Simulation summary

- hexagonal BiK3 (space group P6_3/mmc): r²SCAN+rVV10 shifted to the HSE06 gap refractive index at long wavelengths 2.81, electronic permittivity 7.89, refractive index at 589 nm 2.90, birefringence at long wavelengths 0.193, birefringence at 589 nm 0.392, onset of direct absorption at 1 per μm 0.62 eV
- Rh5CoHf6 (space group Cmmm): DFT (r2SCAN) formation energy -0.80 eV/atom
- Er2LaNa3S6 (space group C2/m): r²SCAN shifted to the HSE06 gap refractive index at long wavelengths 2.21, electronic permittivity 4.87, refractive index at 589 nm 2.31, birefringence at long wavelengths 0.115, birefringence at 589 nm 0.140, Abbe number 16
- MgY4S7 (space group Cm): DFT (r2SCAN) mean electron effective mass 0.64 m_e